Task: estimate the r2SCAN on HSE06 geometries result for the Ca_Ga-Mg_Ga complex in wurtzite gallium(III) nitride (P63mc) (q = 0, S = 1, approximate C1 symmetry).
Answer: combined contribution of all calcium atoms to the net spin magnetisation 0.08 electrons, combined contribution of all gallium atoms to the net spin magnetisation -0.05 electrons, combined contribution of all magnesium atoms to the net spin magnetisation 0.00 electrons and combined contribution of all nitrogen atoms to the net spin magnetisation 1.97 electrons

Task: estimate the r²SCAN result for an O atom (bonded to 1 In and 2 Zn; 3.55 Å from the defect) at interstitial H (charge -1; as H on metal; nearest metals Ga at 1.6 Å, In at 2.1 Å, In at 2.9 Å, Zn at 3.4 Å and Ga at 3.7 Å) in a-In–Ga–Zn–O with cation ratio In:Ga:Zn = 2:1:3 (remark: not checked against measurements; a learned potential made the glass; usually not the lowest form at this charge; includes a lasting rearrangement of the glass; without the cell's charged background, about 0.2 eV higher per unit of positive charge; with the core hole its sign may differ).
Answer: ΔEB(O 1s, initial state) with respect to the pristine-film O average -0.36 eV and initial-state ΔBE(O 1s) vs. the same atom without the defect -0.03 eV

Task: estimate the r²SCAN result for the Te_As-V_Ga complex in cubic gallium(III) arsenide (ground-state configuration in each charge state).
Answer: trap level Et − Ev (2-/-) 0.35 eV, pressure coefficient of the (-1/-2) transition level relative to the valence band maximum -2 meV/GPa and pressure dependence of the (-1/-2) level depth below EC, d(EC − ET)/dP 113 meV/GPa

Q: What does ωB97M-V/SMD//B3LYP-D4 give for the first intermediate species in the splitting of the In–P linkage of In(OH)2(H2O)–PH2 (a molecular cluster model of InP) by H2SO4 attack in water (3 further explicit waters, etchant at 1 mol/L, its parts already together, a path on which the metal first binds the new group; at this point: with the bond whole and no new group other than water on the metal)?
A: The In–P(leaving group) Wiberg bond index is 0.53, the IAO-derived charge of the indium center is 1.50 e and the IAO-derived partial atomic charge on the P being displaced is 0.23 e.

Task: estimate the rev-vdW-DF2 result for the reaction Rh(Me-amd)(CO)2* → Rh(Me-amd)(CO)* + CO* on Rh(111) precovered with 23.5 B per nm² (1.57 nm² cell, Me-amd: N,N'-dimethylacetamidinate) (remark: this method missed its lab check on clean surfaces' barriers; the surface itself rearranges; an adsorbed state may be short-lived; the layer has a lower arrangement that the search missed; the search may have missed a lower arrangement of the layer).
Answer: activation energy from the adsorbed reactant 1.34 eV

Task: estimate the r2SCAN molecular dynamics result for the recoil ejection of Hf from the surface of m-HfO2(-111) bearing 2.3 nm⁻² terminal and 2.3 nm⁻² bridging OH, then with Cl substituted for OH at 0.8 nm⁻² (kick along the outward normal to the Hf atom, which has 6 Hf-O and 1 Hf-Cl bonds to the surface and lies 1.91 Å below the highest atom, 1.31 nm² cell at 0 K, one trajectory after a recoil of 23.75 eV, the departing fragment being the kicked atoms with any ligands that hung on them, less any that have broken away).
Answer: largest surface-ward force on the departing fragment 8.60 eV/Å and rise of the departing fragment at the peak restoring force 2.24 angstrom

Q: What does transition-state theory on rev-vdW-DF2//r2SCAN+rVV10 give for the etch step (*Si)GeCl3 + HF(g) + H2O(g) → *SiH + GeCl3F(g) + H2O(g) (HF breaking the last Ge-Si back bond, with H2O as the proton's relay) on (111) surface of silicon with every outermost atom terminated by a single hydrogen atom (lateral cell size: 1.15 nm²) (remark: r2SCAN+rVV10 missed its lab check on barriers)?
A: The log10 of the elementary-step rate constant in s⁻¹ from the adsorbed state at T = 25 °C is -30.4, the log10 of the elementary-step rate constant in s⁻¹ from the adsorbed state at T = 250 °C is -12.8 and the log10 of the elementary-step rate constant in s⁻¹ from the adsorbed state at T = 600 °C is -3.5.

Q: What does ωB97M-V/C-PCM//B3LYP-D4 give for Ti–O bond cleavage in Ti(OH)3-OTi(OH)3 (a cluster model of TiO2) by HF2⁻ in aqueous solution (2 additional explicit waters, etchant concentration 1 mol/L, via initial coordination of the entering group to the metal) (remark: this method missed its lab check; the metal has fewer neighbors than in many solids, so may react far more easily than its film; the metal may hold too few waters; ωB97M-V's barriers on metals are below measured ones; forms with a further bridge, which can be much lower, were left out)?
A: The ΔG‡(25 °C, largest rise from reactants or any earlier minimum) is 45.3 kJ/mol and the log10 of the per-bond transition state theory rate in s⁻¹ at 25 °C in 1 M etchant is 4.9.

Q: What does r2SCAN with a full core hole give for an O atom (neighbours Zn at 1.96 Å (which has 5 O), Zn at 1.99 Å (5 O), In at 2.11 Å (6 O), In at 2.25 Å (6 O)) in a-In–Ga–Zn–O with cation ratio In:Ga:Zn = 2:1:2 (pristine, quenched model 7, 1 eV broadening, energies calibrated against the measured ZnO peak) (remark: not checked against measurements; a learned potential made the glass)?
A: The peak absorption cross section at the oxygen K edge (1st peak out of 4) is 0.82 Mb, the peak absorption cross section at the oxygen K edge (2nd peak out of 4) is 0.88 Mb, the O K-edge absorption cross section at the 3rd of 4 peaks is 0.78 Mb and the O K-edge absorption cross section at the 4th of 4 peaks is 0.41 Mb.

Q: What does r²SCAN give for interstitial H in amorphous In-Sn-Zn oxide (In:Sn:Zn = 1:1:1) (charge +1, as a hydroxyl whose O is bonded to Zn at 1.95 Å, In at 2.12 Å, with the next O 2.12 Å from H) (remark: a learned potential made the glass; this method's wavenumbers just missed their lab check)?
A: The ν_O-H (harmonic) is 3604 cm⁻¹, the r(O–H) is 0.972 angstrom and the Bader charge of the hydrogen atom is 0.60 e.

Task: estimate the harmonic transition-state theory on rev-vdW-DF2 result for the reaction Ir(acac)3* → Ir(acac)2* + acac* on Ir(111) precovered with 15.5 Zn per nm² (1.61 nm² cell, acac: acetylacetonate) (remark: this method missed its lab check on clean surfaces' barriers; may be too fast, as any rise to the separated fragments isn't counted).
Answer: log10 of the forward rate coefficient in s⁻¹ at 200 °C -9.2, log10 of the forward rate coefficient in s⁻¹ at 300 °C -5.5, log10 of the forward rate coefficient in s⁻¹ at 400 °C -3.0 and log10 of the probability of reaction per surface impingement from the gas at 300 °C -20.0

Q: What does HSE06 on r2SCAN geometries give for a Ga atom (bonded to 4 O; 3.21 Å from the defect) at interstitial H (charge +1; as a hydroxyl; nearest metals Zn at 2.6 Å, In at 2.6 Å, In at 2.7 Å, Zn at 2.9 Å and Ga at 3.2 Å) in a-InGaZnO4 cooled at a rate of 270 × 10¹² K/s (remark: such values missed their lab check; a learned potential made the glass; includes a lasting rearrangement of the glass)?
A: The ⁷¹Ga NMR quadrupolar coupling parameter C_Q is 12.1 MHz.

Q: What does ωB97X-D3(BJ) give for the gas-phase TS for protolytic formation of WCl2F3 from WCl3F2 and HF with release of HCl (doublet PES)?
A: The bond-forming H···Cl distance is 1.46 angstrom and the Mayer bond order of the developing hydrogen–chlorine bond is 0.63.

Task: estimate the HSE06 ΔSCF on r2SCAN geometries result for Y on Al's site next to a vacancy of Al in wurtzite AlN (P63mc) (charge -3, atom: N with 3 Al at 1.77 to 2.13 Å and 1 Y at 2.08 Å, 2.1 Å from the defect) (remark: such values missed their lab check).
Answer: N 1s core-level shift relative to the perfect crystal -2.99 eV

Q: What does r²SCAN give for an In atom (bonded to 6 O; 3.86 Å from the defect) at an O vacancy (charge +2; the missing O was bonded to 4 In; nearest metals In at 2.1 Å, In at 2.3 Å, In at 2.5 Å, In at 2.6 Å and In at 3.3 Å) in amorphous indium zinc oxide with an atomic In:Zn ratio of 2:1 (remark: not checked against measurements; a learned potential made the glass; without the cell's charged background, about 0.2 eV higher per unit of positive charge; with the core hole its sign may differ)?
A: The ΔEB(In 1s, initial state) with respect to the pristine-film In average is 0.14 eV and the initial-state ΔBE(In 1s) vs. the same atom without the defect is 0.12 eV.

Q: What does HSE06 ΔSCF give for a Si atom (bonded to 1 H at 1.48 Å and 3 C at 1.88 Å; bonded to the added H; 0.8 Å into the 4H-SiC from the interface at the Si face (0001) of 4H-SiC) at an O vacancy with added 2 H (charge +2; 1.3 Å into the amorphous SiO2 from the interface at the Si face (0001) of 4H-SiC) in a stack of SiO2/4H-SiC structure (polar faces) after nitridation (remark: atoms' shifts narrowly missed their lab check; one small model of the interface; the frozen core made Si's shifts 12% too large in test molecules)?
A: The EB(Si 2p, with defect) − EB(Si 2p, same atom without defect) is 0.37 eV.

Q: What does GGA-PBEsol give for Hf_i diffusion in disilicon dinitride oxide (Cmc21) (path: the lowest for long-range travel along one line, charge +2) (remark: the supercell may bias an open shell's anisotropy; not checked against measurements)?
A: The ∂Em/∂ε_biax in the (001) plane, tensile strain positive is -110 meV/% and the slope of the hopping barrier versus tensile strain for uniaxial loading along [100] is -24 meV/%.

Task: estimate the ωB97M-V/C-PCM//B3LYP-D4 result for the aqueous cleavage of the Si-O bond of Si(OH)F2-OSiH3 (a cluster model of SiO2) by H3PO4 (3 further explicit waters, etchant at 1 mol/L, associative path) (remark: this method missed its lab check).
Answer: free energy of intermediate 1 (adduct) at 25 °C with respect to the separated reactants 20.6 kJ/mol and ΔG of the product complex vs. separated reactants (25 °C) 25.5 kJ/mol

Task: estimate the r2SCAN+rVV10 result for the reaction AlMe2(OiPr) → AlMe(OiPr)* + Me* (dissociative adsorption) on clean Ta(110) (1.23 nm² simulation cell) (remark: the saddle may be that of another motion).
Answer: ΔZPE‡ (transition state minus adsorbed state) -0.02 eV and zero-point energy correction to the transition-state energy relative to the separated reactants -0.03 eV

Task: estimate the RPBE//rev-vdW-DF2 result for the reaction CH4* → CH3* + H* on Si-terminated PtSi(011) (axes b < a < c) precovered with 3.8 CH3 per nm² (periodic surface cell of 1.58 square nanometres).
Answer: activation energy from the adsorbed reactant 1.63 eV, Ea,rev (from separately adsorbed products) 2.43 eV, transition-state energy relative to the gas-phase reactant 1.72 eV and transition-state destabilization relative to the clean surface, both energies referenced to the gas (positive = less stable) 0.21 eV

Task: estimate the DD-PBE0 on HSE06 geometries result for the Mg_Ti-V_O complex in rutile (titania) (charge -1, spin 1/2, about C1 symmetry, nucleus: Ti with 6 O at 1.92 to 2.00 Å, 3.58 Å from the atom with the most spin, mean of 2 alike) (remark: not checked against measurements).
Answer: CQ(⁴⁷Ti) -14.0 MHz

Task: estimate the HISS result for a Ga vacancy with added H near the interface of SiO2 on the polar faces of GaN (d = 3.3 Å into GaN, interface 1: Ga-polar GaN(0001)/SiO2) (remark: one site in one model; the defect moves or rebonds away from this site; an unsure charge correction; not checked against measurements).
Answer: energy required to remove the H atom to a free neutral atom at fixed defect charge +4 4.40 eV and Eb vs. free H atom (EF = EV of GaN, positive when bound) 4.40 eV

Task: estimate the HSE06 ΔSCF on r2SCAN geometries result for a Ga atom (neighbours O at 1.88, 1.93, 1.95, 1.98 and 2.06 Å; nearest metal Ga at 2.93 Å) in amorphous In-Ga oxide (In:Ga = 1:1) (defect-free, quenched sample 8) (remark: not checked against measurements; a learned potential made the glass).
Answer: ΔEB(Ga 2p) with respect to the pristine-film Ga average -0.41 eV

Task: estimate the HSE06 result for a regular Si atom (as a self-trapping site) near the interface of HfO2/SiO2 on Si0.75Ge0.25(001) strained to Si (2.4 Å into the amorphous SiO2 from interface 4, the lower (001) face of Si0.75Ge0.25 against SiO2, at a site bonded to 4 O) (remark: one site in one model; shallow levels aren't counted).
Answer: charge state stable throughout the band gap of Si0.75Ge0.25 0.00 e